| compound | method | remark | energy change on adsorbing an isolated atom on the surface (negative if bound) [eV] |
|---|---|---|---|
| a single Na adatom on bare MgO(100) | r2SCAN+rVV10 | this method missed its lab check on metal adatoms | -0.418 |
| a single Ta adatom on Rh(111) under 1.5% of biaxial compression | r2SCAN+rVV10 | this method missed its lab check on metal adatoms; the slab's magnetism may be an artefact | -7.955 |
| single W adatom on Mo(110) with 0.25 ML Au substituted into the top layer | r2SCAN+rVV10 | this method missed its lab check on metal adatoms; the adatom is metastable, as it's lower once it enters or rearranges the surface; the added element's arrangement is assumed | -6.476 |
| S_1 on monolayer WS2 | rev-vdW-DF2 | not checked against measurements | -1.957 |
| a single Ti adatom on Co(0001) under 3% of biaxial tension | r2SCAN+rVV10 | this method missed its lab check on metal adatoms | -4.915 |
| a single Ga adatom on Pd(111) | GGA-PBEsol | the same calculation in r2SCAN+rVV10 missed its lab check on metal adatoms | -4.478 |
| one Rh atom adsorbed on a monolayer of h-BN | rev-vdW-DF2 | the same calculation in r2SCAN+rVV10 missed its lab check on metal adatoms | -1.355 |
| Ti_1 on monolayer MoTe2 | GGA-PBEsol | the same calculation in r2SCAN+rVV10 missed its lab check on metal adatoms; a closer site of lower spin may have been missed | -2.377 |
| lone Sb ad-atom on Ti(0001) | r2SCAN+rVV10 | not checked against measurements | -4.539 |
| lone Hf ad-atom on Fe(100) | r2SCAN+rVV10 | this method missed its lab check on metal adatoms | -5.686 |
| single Co adatom on Ru(0001) with 0.25 ML Au substituted into the top layer | RPBE | the same calculation in r2SCAN+rVV10 missed its lab check on metal adatoms; the added element's arrangement is assumed | -3.558 |
| single Co adatom on Ta(110) with 0.25 ML W substituted into the top layer | r2SCAN+rVV10 | this method missed its lab check on metal adatoms; functionals disagree on its spin; the added element's arrangement is assumed | -4.740 |
| isolated Ir atom adsorbed on the basal plane of single-layer 1T-HfSe2 | rev-vdW-DF2 | the same calculation in r2SCAN+rVV10 missed its lab check on metal adatoms | -5.416 |
| Fe/GaN(10-10) (single adatom, bare surface) | rev-vdW-DF2 | the same calculation in r2SCAN+rVV10 missed its lab check on metal adatoms; the adatom is metastable, as it's lower once it enters or rearranges the surface | -2.643 |
| a single Ge adatom on bare β-Mo2N(001) | RPBE | not checked against measurements | -4.244 |
| isolated P atom adsorbed on the basal plane of single-layer 1T-HfS2 | HSE06+D3(BJ)//r2SCAN+rVV10 | not checked against measurements | -1.348 |